DFT results

According to DFT-PBEsol, Sc₂PbTiO₆ [R3, No. 146] (+3.6% (0001) biaxial strain, out-of-plane dimension fixed) (remark: without LO-TO splitting) has a highest Γ-point phonon frequency of 611 cm^-1.

At the DFT-PBEsol level, Cs₂AgRhCl₆ [Fm-3m, No. 225] (remark: without LO-TO splitting) shows a highest Γ-point phonon frequency of 303 cm^-1.

At the DFT-r2SCAN level, Co₄AlIn₂Ge [Pmmm, No. 47] shows a lowest optical phonon frequency at Γ (imaginary shown as negative) of 79.29 cm^-1.

According to LDA+SOC, RuRh₂ [Immm, No. 71] has an electronic DOS in a window of about ±0.2 eV centered on the Fermi energy of 0.957 states/eV per atom.